With ωB97M-V/SMD//B3LYP-D4 with no outer waters, we obtain for the aqueous species Co(C₆H₄N₃)(H₂O)₅⁺ (octahedral, quartet, ligand bound by 1 ring N; ligand, in any protonation state: benzotriazole) a Wiberg bond order from Co to the ligand's ring N of 0.23, a lowest Wiberg bond order from Co to water of 0.15 and a highest Wiberg bond order from Co to water of 0.16.
With ωB97M-V/SMD//B3LYP-D4 with no outer waters, we obtain for the aqueous species Co(CHN₄)(H₂O)₅⁺ (octahedral, quartet, ligand bound by 1 ring N; ligand, in any protonation state: tetrazolate) a Wiberg bond order from Co to the ligand's ring N of 0.23, a lowest Wiberg bond order from Co to water of 0.15 and a highest Wiberg bond order from Co to water of 0.16.
Calculations on the aqueous species Co(CH₂N₅)(H₂O)₅⁺ (octahedral, quartet, ligand bound by 1 ring N; ligand, in any protonation state: 5-aminotetrazolate) with ωB97M-V/SMD//B3LYP-D4 with no outer waters yield a Wiberg bond order from Co to the ligand's ring N of 0.23, a lowest Wiberg bond order from Co to water of 0.15 and a highest Wiberg bond order from Co to water of 0.16.
With ωB97M-V/SMD//B3LYP-D4 with no outer waters, we obtain for aqueous [Co(C2H3N3)(H2O)5]³⁺ (octahedral, singlet, ligand bound by 1 ring N, protonated at ring N; ligand, in any protonation state: 1,2,4-triazole) a Wiberg bond order from Co to the ligand's ring N of 0.47, a lowest Wiberg bond order from Co to water of 0.30 and a highest Wiberg bond order from Co to water of 0.38.